First-principles data

When wurtzite AlN with Li on 16.7% of the cation sites and Ta on 16.7% of the cation sites (stress-free, one quasi-random Al32Li8Ta8N48 cell) is calculated with DFT (r2SCAN), the longitudinal sound speed along c at open circuit is 6.91 km/s.
We ran DFT (r2SCAN) on Mg/Hf co-substituted wurtzite Al0.75Sc0.25N with cation-site fractions of 8.33% Mg and 8.33% Hf (relaxed lattice parameters and positions (zero stress), one Al28Sc12Hf4Mg4N48 SQS, no configurational averaging) and found that its longitudinal sound speed along c at open circuit is 7.85 km/s.
We ran DFT (LDA) on wurtzite GaN with Zn on 8.33% of the cation sites and Si on 8.33% of the cation sites ((0001) film at +2% biaxial strain, one quasi-random Ga40Zn4Si4N48 cell) (remark: not checked against measurements) and found that its longitudinal sound speed along c at open circuit is 7.91 km/s.
When Ca/Hf co-substituted wurtzite AlN with cation-site fractions of 8.33% Ca and 8.33% Hf ((0001) film, in-plane biaxial strain +1%, a single quasi-random Al40Ca4Hf4N48 configuration) is calculated with DFT (LDA) (remark: not checked against measurements), the longitudinal sound speed along c at open circuit is 8.51 km/s.
When Be/Ti co-substituted wurtzite AlN with cation-site fractions of 12.5% Be and 12.5% Ti (relaxed lattice parameters and positions (zero stress), one Al36Be6Ti6N48 SQS, no configurational averaging) is calculated with DFT (LDA), the longitudinal sound speed along c at open circuit is 9.68 km/s.
We ran DFT (LDA) on wurtzite AlN with 8.33% In on the cation sublattice ((0001) film, in-plane biaxial strain +2%, a single quasi-random Al44In4N48 configuration) (remark: not checked against measurements) and found that its longitudinal sound speed along c at open circuit is 9.69 km/s.
When wurtzite AlN with 8.33% B on the cation sublattice ((0001) film, in-plane biaxial strain -1%, a single quasi-random Al44B4N48 configuration) is calculated with DFT (LDA) (remark: not checked against measurements), the longitudinal sound speed along c at open circuit is 11.30 km/s.
We ran DFT (r2SCAN) on wurtzite AlN with 8.33% Y on the cation sublattice ((0001) film, in-plane biaxial strain 0%, a single quasi-random Al44Y4N48 configuration) (remark: not checked against measurements) and found that its longitudinal sound speed along c at open circuit is 10.12 km/s.